Pca2₁ HfO₂ with 6.25% Sn on the cation sites, clamped to the polar phase's (111) plane at -2% biaxial strain, in its own lowest orientation, one quasi-random Hf30Sn2O64 cell by r2SCAN+rVV10 => Bader charge of Sn (average) 2.62 e, Bader charge of Hf (average) 2.73 e, Bader charge of O (average) -1.36 e
H₂/Ru(101̄5) precovered with tmm at a density of 3.0 nm⁻², 1.35 nm² cell, tmm: trimethylenemethane by rev-vdW-DF2 (remark: the search may have missed a lower arrangement of the layer) => nearest surface Ru distance from adsorbate H 1.73 Å, H–H bond length in the adsorbate 0.93 Å
LaAlO₃ with an amorphous structure, reaction La-O + CH3OH → La-OCH3 + H-O of one molecule with one La-O bond, at one 2.33 Å bond picked as typical, with the attacked La bonded to 7 O, and the leaving O to 1 Al and 2 La at angles of 98° and 131° to the bond by PBE0-D3(BJ) on r2SCAN+rVV10 geometries (remark: not checked against measurements; a learned potential made the glass; other bonds change too; the search is unsure in glasses with a metal; includes a lasting rearrangement of the glass) => energy of the molecular precursor state relative to the gas-phase molecule plus the empty glass 0.77 eV
gaseous Co(SiClF2)(tmeda)Cl, tmeda: tetramethylethylenediamine by PW6B95-D3(BJ)//ωB97X-D3(BJ) => energy of the S = 1/2 state relative to the S = 3/2 state 39.9 kJ mol⁻¹
an O vacancy near the interface of amorphous Al2O3 on amorphous SiO2, 5.2 Å into the amorphous Al2O3 from interface 1 by TASK (remark: one site in one model; a metastable level in HSE06; includes a wider rearrangement of the stack; the carrier is trapped on other atoms nearby; a lower structure may be missing; the same calculation in HSE06 missed its lab check) => (+2/+1) charge transition level above the VBM of amorphous Al₂O₃ 4.44 eV
HfZrO₄ [Pc, no. 7], Ti_Hf-Y_Zr complex, polar orthorhombic phase, Hf and Zr in alternate (001) planes, charge -1 by r²SCAN => mean Bader charge on 2 O atoms at 3.1 Å from the defect centre -1.33 e, atoms-in-molecules (AIM) charge of one oxygen atom 3.3 Å from the defect's center -1.33 e, atoms-in-molecules (AIM) charge of one oxygen atom 3.5 Å from the defect's center -1.34 e, atoms-in-molecules (AIM) charge of one oxygen atom 3.7 Å from the defect's center -1.35 e, atoms-in-molecules (AIM) charge of one oxygen atom 3.8 Å from the defect's center -1.32 e, atoms-in-molecules (AIM) charge of one oxygen atom 3.9 Å from the defect's center -1.31 e
clean Cu(110), ordered monolayer of the carboxylic acid C19H38O2 (R-COOH → RCOO* + ½ H2, R = octadecyl), 5.58 molecules per nm², 1 per cell by rev-vdW-DF2 (remark: this kind of calculation missed its lab check; such changes were mostly too negative; a thicker slab binds a little more weakly) => work-function modification Δϕ due to the coating -0.13 eV
interstitial O near the β-Ga₂O₃(2̄01)/a-Al₂O₃ interface, 0.7 Å into the β-Ga2O3 from interface 1, bonded to 3 Ga at charge +1, bonded to 3 Ga at charge -2 by HSE (remark: one site in one model; shallow levels aren't counted; the defect moves or rebonds away from this site; its depth differs with its charge) => stable charge state at EF = VBM of β-Ga₂O₃ 1 e, equilibrium charge state for EF at EC of β-Ga₂O₃ -2 e